DFT results

MACE-MPA-0 (machine-learned potential) predicts that an atomically thin sheet of Janus PtSSe (P3m1) (1 layer thick) (remark: doubtful: it includes the strain energy of another functional's geometry) has a formation energy from the elements of -0.33 eV per atom.
PBEsol predicts that Li₂TaSbO₆ (R3̄) has a formation energy from the elements of -2.28 eV per atom.